Simulation summary

crystal	case	functional	Bader atomic charge of the Ru atom taking part in the reaction, at the transition state [e]	Bader atomic charge of the C atom taking part in the reaction, at the transition state [e]	Bader atomic charge of the H atom taking part in the reaction, at the transition state [e]
bare Ru(0001)	reaction Hf(MeCp)2Me(OMe) → C14H19HfO* + H* (by C-H scission; Hf(MeCp)2Me(OMe) = methoxo(methyl)bis(methylcyclopentadienyl)hafnium) at a full inhibitor layer of bis(dimethylamino)dimethylsilane (bound by SiMe2(NMe2)2 → SiC6H17N2* + ½ H2; 1.9 per nm²), less one molecule per cell,, 1.57 nm² cell	r2SCAN+rVV10	0.05	-0.25	-0.03